Task: estimate the LDA result for perovskite SrTiO3 with 1 Nb for Ti and 1 N for O in 8 formula units (lowest arrangement found, stress-free, space group P1, pseudocubic axes a ≤ b ≤ c) (remark: the same calculation in r2SCAN+rVV10 missed its lab check; the cell is polar, so this may be a frozen ferroelectric's response; omits the quantum motion that keeps real SrTiO3 non-polar).
Answer: fractional soft-mode contribution to ε_ion along c 0.24